Computed values

Within LAK with a full core hole on r²SCAN geometries, an O atom (neighbours In at 2.06 Å (which has 5 O), In at 2.10 Å (6 O), In at 2.11 Å (5 O)) in a-InGaZnO (In:Ga:Zn = 10:1:1) (defect-free quenched configuration #1, spectral broadening 1 eV, measured ZnO peak used as the energy calibration standard) (remark: not checked against measurements; a learned potential made the glass) is found to have a peak cross-section of the O K-edge absorption (1st of 3 peaks) of 0.98 Mb, a peak cross-section of the O K-edge absorption (2nd of 3 peaks) of 0.70 Mb and a peak cross-section of the O K-edge absorption (3rd of 3 peaks) of 0.77 Mb.
interstitial oxygen in amorphous In₂O₃ (peroxo species when q = 0, r(O–In) = 2.12, 2.20 Å and, for the partner atom, r(O′–In) = 2.17, 2.21 Å) was studied in HSE06 (relaxed in HSE06) (remark: a learned potential made the glass; not checked against measurements, and a related check on crystals missed; one site in one model), where its transition level below conduction band (0/-1) equals -0.13 eV, its transition level below conduction band (-1/-2) equals 0.62 eV, its transition level above valence band (0/-2) equals 1.90 eV, its transition level above valence band (0/-1) equals 2.28 eV and its transition level above valence band (-1/-2) equals 1.52 eV.